{"compound": "low quartz (silica)", "system": "N_O–Mg_Si center, charge +2, C1 symmetry, local vibrational mode: the only one, mainly a stretch of O-N", "method": "RPBE at r²SCAN's lattice", "remark": "its lab check passed, but had no case like this; may lie within the host's longitudinal optical band", "harmonic wavenumber [cm-1]": 1288}